compound  space group  case  method  remark  result
Fe2Sb3  R-3c, no. 167  -  PET-OMat-S (machine-learned potential)  -  formation energy per atom 0.04 eV per atom
Au6Zn8Sn  R-3  neutral Zn vacancy (11-fold site), 30-atom cell  PBEsol  -  average outward displacement of the defect's nearest neighbors -0.166 angstrom; max. displacement of host atoms 1.750 angstrom
TiNb4TaC6  P1  neutral C vacancy (next to 5 Nb and 1 Ti), 36-atom cell, from the pure elements  MACE-MPA-0 (machine-learned potential)  -  defect formation energy 0.12 eV
Rb2CdSbH  P21/m, no. 11  -  PET-OMat-S (machine-learned potential)  -  formation energy per atom -0.31 eV per atom
Ba9SrCa2  P4/mmm, no. 123  neutral Sr antisite on the Ba site (site 2 of 4), 24-atom cell, from the pure elements  BEEF-vdW  doubtful: it includes the strain energy of another functional's geometry  defect formation energy 0.04 eV
(11-20)-oriented SrCaNI surface  R-3m, no. 166  5.8 Å film  r2SCAN  -  electron affinity χ 2.18 eV
Zr3Ti2Zn  -  (110) film, about 9 Å thick, with Mn for the outermost Ti  HSE12s  -  workfunction 3.52 eV
Mn12W2CrFe  Imm2, no. 44  -  MACE-MPA-0 (machine-learned potential)  -  VRH shear modulus G 68.40 GPa; Hill-averaged Young's modulus 175.7 GPa; highest zone-center phonon frequency of the computed cell 229.9 1/cm; E_mix (ref. Mn6WFe and Mn6WCr, both Amm2) 1.910 meV/atom; Poisson's ratio (Hill) 0.284; isotropic aggregate V_P 4.795 km s⁻¹
(100)-oriented BaAg2SnS2Se2 surface  C2, no. 5  12.3 Å film  vdW-DF-C09  -  electron affinity χ 4.15 eV
Ti2Sn  P63/mmc, no. 194  substitutional Er impurity at the Sn site, 25% Er  PBEsol  -  a-axis lattice constant 4.702 angstrom; length of lattice vector c 5.685 angstrom; mean distance between the dopant and its 11 nearest neighbours 2.980 angstrom; ΔV_atom/V_atom 2.544 %
(10-10)-oriented MgPb2S3 surface  P-3m1, no. 164  13.8 Å film  PBEsol  -  electron affinity χ 4.00 eV
Ir4As4TeSe3  R3  -  MACE-MPA-0 (machine-learned potential)  -  VRH shear modulus G 89.76 GPa; Hill-averaged Young's modulus 226.3 GPa; highest zone-center phonon frequency of the computed cell 256.4 1/cm; E_mix (ref. IrAsTe and IrAsSe, both P213) 14.10 meV/atom; Poisson's ratio (Hill) 0.261; isotropic aggregate V_P 5.107 km s⁻¹